third transition state in the aqueous cleavage of the W-N bond of WO2(OH)-NHWO2OH (a cluster model of the oxidised surface of a nitride of W) by HO2⁻ (keeping its O-O bond), 3 further explicit waters, etchant at 1 mol/L, a path on which the metal first binds the new group; at this point: H transfer
functional: B3LYP-D4/C-PCM
W–N_LG distance (LG: leaving group): 2.235 Å
imaginary frequency magnitude: 195 cm^-1